DFT results

Ta3N5 in non-crystalline form, reaction Ta-N + H2S → Ta-SH + H-N of one molecule with one Ta-N bond, at one 1.94 Å bond picked for a low product, with the attacked Ta bonded to 5 N, and the leaving N to 3 Ta at angles of 100° and 102° to the bond, before the molecule comes | r²SCAN+rVV10 (remark: a learned potential made the glass) | QTAIM charge of the attacked Ta center: 2.56 e | AIM charge on the departing nitrogen atom: -1.41 e